Simulation summary

With WC, we obtain for tetragonal BeCd4Se5 [#82] (remark: doubtful: it includes the strain energy of another functional's geometry) a formation energy of -0.60 eV per atom.
Calculations on the (100) facet of tetragonal Cr8N [#136] (8.2-Å-thick slab) with DFT-LDA (remark: doubtful: it includes the strain energy of another functional's geometry) yield an E_surf of 3.53 J/m^2.
With DFT (PBEsol), we obtain for the (100) surface of In4GaP5 [I-4m2] (8.2 Å film) an E_vac − E_CBM of 4.04 eV.
Calculations on the (001) surface of Ti2TaGe6 [C222] (13.5 Å film) with HSE06 hybrid DFT yield a work function of 4.16 eV.
With r2SCAN+rVV10, we obtain for the (11-20) facet of rhombohedral Mg2Cd3S4Te [#160] (6.3-Å-thick slab) an E_vac − E_CBM of 3.69 eV.
With DFT (PBEsol), we obtain for cubic V2W [#227] an average DOS within approximately ±0.4 eV of the Fermi level of 0.667 states/eV per atom, a Hill shear modulus of 100.0 GPa, a VRH Young's modulus of 264.9 GPa, a single-crystal elastic constant C11 of 393.8 GPa, a single-crystal elastic constant C12 of 180.2 GPa and a single-crystal elastic constant C44 of 95.74 GPa.
With HSEsol, we obtain for orthorhombic Sc2CuS [#63] a theoretical Eg of 0.00 eV.
With WC, we obtain for TaMoN [P4/nmm] an average DOS within approximately ±0.4 eV of the Fermi level of 0.282 states/eV per atom.
With DFT (PBEsol), we obtain for the (110) facet of cubic MgScCu2 [#225] (8.9-Å-thick slab) a work function of 3.61 eV.
With r2SCAN meta-GGA, we obtain for the (100) facet of tetragonal Cs2MoOBr5 [#107] (3.7-Å-thick slab) a maximum atom-resolved spin moment of 0.473 μB.
Calculations on the (100) surface of BaAu2InSn [I-4m2] (9.3 Å film) with TM yield a work function of 3.75 eV.
Calculations on the (110) facet of monoclinic Pd8AuIn2 [#12] (7.7-Å-thick slab) with SG4 yield a work function of 4.52 eV.
Calculations on an Y_In^0 center in tetragonal SrY3In4 [#123] (relative to the pure elements, supercell of 32 atoms) with r2SCAN meta-GGA (remark: doubtful) yield a defect formation energy of 1.32 eV.
With rMS-RPBEl, we obtain for a slab cut parallel to the (001) plane of Ba3Ag2Sn2 (thickness ≈ 8 Å, indices referred to the ordered cell, In substituted for the outermost Sn) a theoretical Eg of 0.00 eV.
With HSE06 hybrid DFT, we obtain for the (010) facet of monoclinic Y5SiSe5 [#12] (8.5-Å-thick slab) a theoretical Eg of 0.00 eV.
With DFT-LDA, we obtain for a vanadium-on-titanium substitution in trigonal Zr3Ti3NiSb2 [#157] (site fraction 1/9) (remark: doubtful: it includes the strain energy of another functional's geometry) a ΔE_sub of 0.68 eV.
Calculations on the (100) facet of tetragonal MoRh2Cu [#139] (3.8-Å-thick slab) with r2SCAN meta-GGA yield an average distance from each atom to its closest neighbor of 2.546 Å, an extent of the slab's atomic coordinates along the surface normal of 2.353 Å and a closest atom–atom distance of 2.523 Å.
With DFT-LDA, we obtain for a slab cut parallel to the (10-10) plane of CrIr5 (film thickness ca. 12 Å, Miller–Bravais indices {11-20} in the hexagonal parent, Rh substitution at the outermost Ir positions) a work function of 4.55 eV.
With HSE06 hybrid DFT, we obtain for the (110) facet of cubic MnAl (manganese aluminum) [#221] (6.2-Å-thick slab) an average DOS within approximately ±0.2 eV of the Fermi level of 0.329 states/eV per atom, a spin polarization near the Fermi level of -41.21 % and a maximum atom-resolved spin moment of 4.106 μB.
Calculations on rhombohedral NiCu2Al [#160] with PET-OMat-S (machine-learned potential) yield a lowest zone-center optical phonon frequency (negative if imaginary) of 90.64 1/cm.
With r2SCAN+rVV10, we obtain for orthorhombic Zr2Co3Si4 [#64] an average DOS within approximately ±0.4 eV of the Fermi level of 0.510 states/eV per atom.
With MACE-MPA-0 (machine-learned potential), we obtain for tetragonal V5MoFe4 [#123] a bulk modulus B0 of 201 GPa.
With r2SCAN+SOC, we obtain for orthorhombic SnSi3C [#44] a formation energy of 0.37 eV per atom.
Calculations on the (11-20) facet of rhombohedral CdGa4Sb4S [#160] (8.6-Å-thick slab) with r2SCAN meta-GGA yield a theoretical smallest valence-to-conduction band gap at the same k-point of 1.367 eV.